Calculated properties

- Pb2SnS2Se (P3m1): DFT-PBEsol (remark: doubtful: the gap is so narrow that the bands may be crossed or inverted) calculated band gap 0.13 eV
- RhAgCu4 (Cm, no. 8), with the lattice vectors of NiAgCu4: DFT-PBE density of states within about 0.2 eV of the Fermi level 0.467 states/eV per atom
- ordered GeS0.5Se0.5 (P4/mmm, no. 123): PET-OMat-S (machine-learned potential) (remark: without LO-TO splitting) highest zone-center phonon 136 cm⁻¹
- ordered Si0.5Sn0.5 (P3m1, no. 156): PET-MAD-S 1.6 (machine-learned potential) formation energy 0.13 eV per atom